Task: estimate the HSE06+SOC result for holes in ZrNiGe (space group Pnma).
Answer: S (300 K, doping 1e+18 cm⁻³) -17 μV K⁻¹, S (300 K, doping 1e+19 cm⁻³) -18 μV K⁻¹, S (300 K, doping 1e+20 cm⁻³) -19 μV K⁻¹ and S (300 K, doping 1e+21 cm⁻³) 36 μV K⁻¹

Q: What does r2SCAN+SOC give for electrons in the conduction band of Ba<sub>2</sub>MgB<sub>6</sub>O<sub>12</sub> (space group R-3)?
A: The S (300 K, doping 1e+18 cm⁻³) is -418 μV K⁻¹, the S (300 K, doping 1e+19 cm⁻³) is -226 μV K⁻¹, the S (300 K, doping 1e+20 cm⁻³) is -76 μV K⁻¹ and the S (300 K, doping 1e+21 cm⁻³) is -48 μV K⁻¹.

Task: estimate the r2SCAN+SOC result for electrons in Bi2WO6 (space group P42/mnm).
Answer: S (300 K, doping 1e+18 cm⁻³) -485 μV K⁻¹, S (300 K, doping 1e+19 cm⁻³) -290 μV K⁻¹, S (300 K, doping 1e+20 cm⁻³) -118 μV K⁻¹ and S (300 K, doping 1e+21 cm⁻³) -34 μV K⁻¹

Task: estimate the r2SCAN+SOC result for electrons in the conduction band of MgIn<sub>2</sub>GeN<sub>4</sub> (space group I-42m).
Answer: S (300 K, doping 1e+18 cm⁻³) -249 μV K⁻¹, S (300 K, doping 1e+19 cm⁻³) -91 μV K⁻¹ and S (300 K, doping 1e+20 cm⁻³) -25 μV K⁻¹

Task: estimate the HSE06+SOC result for hole-type charge carriers in CsB<sub>9</sub>H<sub>14</sub> (space group P-1) (remark: The holes are so heavy that they may hop rather than move in bands, which the calculation assumes).
Answer: S (300 K, doping 1e+18 cm⁻³) 741 μV K⁻¹, S (300 K, doping 1e+19 cm⁻³) 543 μV K⁻¹, S (300 K, doping 1e+20 cm⁻³) 344 μV K⁻¹ and S (300 K, doping 1e+21 cm⁻³) 146 μV K⁻¹

Q: What does r2SCAN+SOC give for electrons in the conduction band of Na<sub>2</sub>SnGe<sub>2</sub>O<sub>6</sub>(OH)<sub>2</sub> (space group P-1)?
A: The S (300 K, doping 1e+18 cm⁻³) is -381 μV K⁻¹, the S (300 K, doping 1e+19 cm⁻³) is -192 μV K⁻¹ and the S (300 K, doping 1e+20 cm⁻³) is -58 μV K⁻¹.

Task: estimate the HSE06+SOC result for hole-type charge carriers in CH<sub>3</sub>NH<sub>3</sub>AsO<sub>2</sub>·H<sub>2</sub>O (space group P2<sub>1</sub>).
Answer: S (300 K, doping 1e+18 cm⁻³) 588 μV K⁻¹, S (300 K, doping 1e+19 cm⁻³) 390 μV K⁻¹, S (300 K, doping 1e+20 cm⁻³) 192 μV K⁻¹ and S (300 K, doping 1e+21 cm⁻³) 34 μV K⁻¹

Q: What does r2SCAN+SOC give for hole-type charge carriers in scrutinyite-type SnO<sub>2</sub>?
A: The S (300 K, doping 1e+18 cm⁻³) is 811 μV K⁻¹, the S (300 K, doping 1e+19 cm⁻³) is 612 μV K⁻¹, the S (300 K, doping 1e+20 cm⁻³) is 416 μV K⁻¹ and the S (300 K, doping 1e+21 cm⁻³) is 236 μV K⁻¹.

Q: What does r2SCAN+SOC give for hole-type charge carriers in SrPdPt<sub>2</sub>O<sub>6</sub> (space group Cmmm) (remark: The undoped crystal's own electrons and holes change the coefficient by 10 μV/K or more up to 10¹⁸ per cm³ at 300 K, up to 10²⁰ at 600 K and up to 10²⁰ at 900 K, and the second set's often at heavier doping and lower temperature too. Those values hang on the gap, and on giving electrons and holes the same relaxation time. r2SCAN usually makes a gap too narrow. HSE06 gives these bands a gap of 1.67 eV)?
A: The S (300 K, doping 1e+18 cm⁻³) is 696 μV K⁻¹, the S (300 K, doping 1e+19 cm⁻³) is 510 μV K⁻¹, the S (300 K, doping 1e+20 cm⁻³) is 314 μV K⁻¹ and the S (300 K, doping 1e+21 cm⁻³) is 129 μV K⁻¹.

Q: What does HSE06+SOC give for electrons in the conduction band of Ba<sub>4</sub>BiSbO (space group I4mm)?
A: The S (300 K, doping 1e+18 cm⁻³) is -322 μV K⁻¹, the S (300 K, doping 1e+19 cm⁻³) is -144 μV K⁻¹ and the S (300 K, doping 1e+20 cm⁻³) is -47 μV K⁻¹.

Task: estimate the HSE06+SOC result for hole-type charge carriers in Mg<sub>2</sub>InVN<sub>4</sub> (space group Pmn2<sub>1</sub>).
Answer: S (300 K, doping 1e+18 cm⁻³) 624 μV K⁻¹, S (300 K, doping 1e+19 cm⁻³) 428 μV K⁻¹, S (300 K, doping 1e+20 cm⁻³) 246 μV K⁻¹ and S (300 K, doping 1e+21 cm⁻³) 100 μV K⁻¹

Task: estimate the HSE06+SOC result for electrons in the conduction band of Ba<sub>4</sub>PtTi<sub>2</sub>O<sub>10</sub> (space group Cmce).
Answer: S (300 K, doping 1e+18 cm⁻³) -622 μV K⁻¹, S (300 K, doping 1e+19 cm⁻³) -423 μV K⁻¹, S (300 K, doping 1e+20 cm⁻³) -228 μV K⁻¹ and S (300 K, doping 1e+21 cm⁻³) -73 μV K⁻¹